PBE gives tin germanide (SnGe) [Fmmm] (+2.4% shear strain between [100] and [010]) a density of states within about 0.2 eV of the Fermi level of 0.407 states/eV per atom, a mean Fermi velocity of 8.712 10⁵ m/s, an energy relative to the unstrained cell of 1.409 meV/atom and a shear stress of 0.688 GPa.